Q: What does DFT (PBEsol) give for the (001) surface of SnGe3 [C2/m] (7.1 Å film, hydrogen-capped)?
A: The distance between the film's outermost nuclei other than H is 5.497 Å and the shortest distance between two atoms other than H is 2.444 Å.